DFT results

crystal & symmetry & case & theory & remark & result \\
\hline
Ge$_{4}$N$_{4}$SO & Cm & - & HSE06 hybrid DFT & - & density ρ 4.502 g/cm^3; nearest-neighbor distance averaged over all atoms 1.839 Å; length of lattice vector a 5.752 Å; length of lattice vector b 9.910 Å; unit-cell edge length c 5.107 Å; lattice parameter β (conventional cell) 90.70 degrees \\
Sc$_{3}$Se$_{2}$S & Immm & - & DFT (PBEsol) & - & lowest optical phonon frequency at Γ (imaginary shown as negative) 83.55 cm⁻¹ \\
ordered SnS$_{1.5}$Se$_{0.5}$ & Cm & - & r2SCAN+D3(BJ) & - & mean spacing of neighbouring layers 6.035 Å \\
Sb$_{2}$SeTe$_{2}$ & P2/m & - & rVV10 & - & formation energy from the elements -0.15 eV atom⁻¹ \\
Mg7Y3Ru & P63/mmc & Ta substituting for Y, 1 in 12 & r2SCAN meta-GGA & - & DOS within ~0.4 eV of E$_{F}$ 0.609 states/eV per atom \\
NaMoF6 & Fm-3m & (001) surface, 4.2 Å film & CHGNet 0.3.0 (machine-learned potential) & - & specific surface energy 0.11 J/m² \\
ordered PdSe$_{0.5}$S$_{1.5}$ & P2$_{1}$ & Bi substituting for Se, 1/4 substitution & HSE06 hybrid DFT & doubtful: it includes the strain energy of another functional's geometry & energy of substitution 1.37 eV \\
BaCoTe2O8 & C2/m & (100) surface, 8.4 Å film & DFT (PBEsol) & - & magnetic moment 0.25 μB/atom \\